{"formula": "CaPd₃Sb", "sg": "Imma", "xc": "r²SCAN", "absorption cross section per particle volume (C_abs/V) for a small sphere immersed in water, 400 to 700 nm [μm²/μm³]": 21, "absorption cross section per particle volume (C_abs/V) for a small sphere immersed in water, 700 to 1350 nm [μm²/μm³]": 5.1}
{"formula": "Sc₄Co₃Pd", "sg": "P4/mmm", "xc": "r²SCAN", "absorption cross section per particle volume (C_abs/V) for a small sphere immersed in water, 400 to 700 nm [μm²/μm³]": 15, "absorption cross section per particle volume (C_abs/V) for a small sphere immersed in water, 700 to 1350 nm [μm²/μm³]": 7.4}
{"formula": "V₆PdSi", "sg": "Pm-3", "xc": "r²SCAN", "absorption cross section per particle volume (C_abs/V) for a small sphere immersed in water, 400 to 700 nm [μm²/μm³]": 11, "absorption cross section per particle volume (C_abs/V) for a small sphere immersed in water, 700 to 1350 nm [μm²/μm³]": 2.5}
{"formula": "Hf₆ON₂", "sg": "P-31m", "xc": "r²SCAN", "absorption cross section per particle volume (C_abs/V) for a small sphere immersed in water, 400 to 700 nm [μm²/μm³]": 15, "absorption cross section per particle volume (C_abs/V) for a small sphere immersed in water, 700 to 1350 nm [μm²/μm³]": 8.5}
{"formula": "Sr₄Ni", "sg": "Cmce", "xc": "r2SCAN+rVV10", "absorption cross section per particle volume (C_abs/V) for a small sphere immersed in water, 400 to 700 nm [μm²/μm³]": 51, "absorption cross section per particle volume (C_abs/V) for a small sphere immersed in water, 700 to 1350 nm [μm²/μm³]": 7.4}
{"formula": "Cu₄Ge", "sg": "Imma", "xc": "r²SCAN", "absorption cross section per particle volume (C_abs/V) for a small sphere immersed in water, 400 to 700 nm [μm²/μm³]": 21, "absorption cross section per particle volume (C_abs/V) for a small sphere immersed in water, 700 to 1350 nm [μm²/μm³]": 3.6}
{"formula": "HfZrCTe", "sg": "R3m", "xc": "r²SCAN", "absorption cross section per particle volume (C_abs/V) for a small sphere immersed in water, 400 to 700 nm [μm²/μm³]": 13, "absorption cross section per particle volume (C_abs/V) for a small sphere immersed in water, 700 to 1350 nm [μm²/μm³]": 5.6}
{"formula": "Ti₄Ga₂CN", "sg": "P-3m1", "xc": "r²SCAN", "absorption cross section per particle volume (C_abs/V) for a small sphere immersed in water, 400 to 700 nm [μm²/μm³]": 14, "absorption cross section per particle volume (C_abs/V) for a small sphere immersed in water, 700 to 1350 nm [μm²/μm³]": 4.9}
{"formula": "Mg₁₄ZnGa", "sg": "P-6m2", "xc": "r²SCAN", "absorption cross section per particle volume (C_abs/V) for a small sphere immersed in water, 400 to 700 nm [μm²/μm³]": 4.5, "absorption cross section per particle volume (C_abs/V) for a small sphere immersed in water, 700 to 1350 nm [μm²/μm³]": 1.3}
{"formula": "SrMg3Rh", "sg": "P21/m", "xc": "r²SCAN", "absorption cross section per particle volume (C_abs/V) for a small sphere immersed in water, 400 to 700 nm [μm²/μm³]": 25, "absorption cross section per particle volume (C_abs/V) for a small sphere immersed in water, 700 to 1350 nm [μm²/μm³]": 4.7}
{"formula": "Cu₆Au₈Ga", "sg": "R-3", "xc": "r²SCAN", "absorption cross section per particle volume (C_abs/V) for a small sphere immersed in water, 400 to 700 nm [μm²/μm³]": 26, "absorption cross section per particle volume (C_abs/V) for a small sphere immersed in water, 700 to 1350 nm [μm²/μm³]": 1.6}
{"formula": "La₄MgAl₂", "sg": "R-3m", "xc": "r²SCAN", "absorption cross section per particle volume (C_abs/V) for a small sphere immersed in water, 400 to 700 nm [μm²/μm³]": 15, "absorption cross section per particle volume (C_abs/V) for a small sphere immersed in water, 700 to 1350 nm [μm²/μm³]": 5.0}
{"formula": "Ba₃YAl₈", "sg": "R3m", "xc": "r²SCAN", "absorption cross section per particle volume (C_abs/V) for a small sphere immersed in water, 400 to 700 nm [μm²/μm³]": 15, "absorption cross section per particle volume (C_abs/V) for a small sphere immersed in water, 700 to 1350 nm [μm²/μm³]": 4.7}
{"formula": "Sr₃Ag₂Sn₄", "sg": "C2/m", "xc": "r²SCAN", "absorption cross section per particle volume (C_abs/V) for a small sphere immersed in water, 400 to 700 nm [μm²/μm³]": 16, "absorption cross section per particle volume (C_abs/V) for a small sphere immersed in water, 700 to 1350 nm [μm²/μm³]": 6.9}
{"formula": "La3AlC3", "sg": "Pmma", "xc": "r2SCAN+rVV10", "absorption cross section per particle volume (C_abs/V) for a small sphere immersed in water, 400 to 700 nm [μm²/μm³]": 23, "absorption cross section per particle volume (C_abs/V) for a small sphere immersed in water, 700 to 1350 nm [μm²/μm³]": 7.5}
{"formula": "Ag9Au2Zn", "sg": "P4/mmm", "xc": "r²SCAN", "absorption cross section per particle volume (C_abs/V) for a small sphere immersed in water, 400 to 700 nm [μm²/μm³]": 41, "absorption cross section per particle volume (C_abs/V) for a small sphere immersed in water, 700 to 1350 nm [μm²/μm³]": 0.64}
{"formula": "Ti2TaW6", "sg": "C2/m", "xc": "r²SCAN", "absorption cross section per particle volume (C_abs/V) for a small sphere immersed in water, 400 to 700 nm [μm²/μm³]": 12, "absorption cross section per particle volume (C_abs/V) for a small sphere immersed in water, 700 to 1350 nm [μm²/μm³]": 4.1}
{"formula": "Y₂CBi", "sg": "P6₃/mmc", "xc": "r²SCAN", "absorption cross section per particle volume (C_abs/V) for a small sphere immersed in water, 400 to 700 nm [μm²/μm³]": 23, "absorption cross section per particle volume (C_abs/V) for a small sphere immersed in water, 700 to 1350 nm [μm²/μm³]": 5.6}
{"formula": "Y2Pt5Cu5", "sg": "Pmmm", "xc": "r²SCAN", "absorption cross section per particle volume (C_abs/V) for a small sphere immersed in water, 400 to 700 nm [μm²/μm³]": 15, "absorption cross section per particle volume (C_abs/V) for a small sphere immersed in water, 700 to 1350 nm [μm²/μm³]": 4.4}
{"formula": "SrPtIn4", "sg": "Cmcm", "xc": "r²SCAN", "absorption cross section per particle volume (C_abs/V) for a small sphere immersed in water, 400 to 700 nm [μm²/μm³]": 18, "absorption cross section per particle volume (C_abs/V) for a small sphere immersed in water, 700 to 1350 nm [μm²/μm³]": 4.0}
{"formula": "Hf₂Fe₃Ir", "sg": "P6₃/mmc", "xc": "r²SCAN", "absorption cross section per particle volume (C_abs/V) for a small sphere immersed in water, 400 to 700 nm [μm²/μm³]": 12, "absorption cross section per particle volume (C_abs/V) for a small sphere immersed in water, 700 to 1350 nm [μm²/μm³]": 3.5}
{"formula": "ScZnGaGe", "sg": "Pmmm", "xc": "r²SCAN", "absorption cross section per particle volume (C_abs/V) for a small sphere immersed in water, 400 to 700 nm [μm²/μm³]": 12, "absorption cross section per particle volume (C_abs/V) for a small sphere immersed in water, 700 to 1350 nm [μm²/μm³]": 3.9}
{"formula": "La6GaAl2", "sg": "Immm", "xc": "r²SCAN", "absorption cross section per particle volume (C_abs/V) for a small sphere immersed in water, 400 to 700 nm [μm²/μm³]": 19, "absorption cross section per particle volume (C_abs/V) for a small sphere immersed in water, 700 to 1350 nm [μm²/μm³]": 4.5}
{"formula": "Nb₅Ir", "sg": "Cmmm", "xc": "r²SCAN", "absorption cross section per particle volume (C_abs/V) for a small sphere immersed in water, 400 to 700 nm [μm²/μm³]": 10, "absorption cross section per particle volume (C_abs/V) for a small sphere immersed in water, 700 to 1350 nm [μm²/μm³]": 3.3}